Simulation summary

DFT (r2SCAN) run on NbV3Au2 in P-1 (remark: doubtful: the cell and its end members may not have kept one structure) finished: energy of mixing from V2Au and Nb2Au in the C2/m structure = 14.78 meV/atom
r2SCAN+D3(BJ)-ATM+SOC run on Nb3VAu2 in P1 (remark: doubtful: it includes the strain energy of another functional's geometry) finished: energy of mixing from V2Au and Nb2Au in the C2/m structure = 25.78 meV/atom